Crystal & Space group & Functional & Magnetic moment [μB/atom] \\
\hline
Bi$_2$CoO$_4$ & P4$_2$/mbc, #135 & PBE+U & 0.00 \\
ordered FeSn$_{0.5}$Si$_{0.5}$ & P$\bar{6}$m2, #187 & LDA & 0.60 \\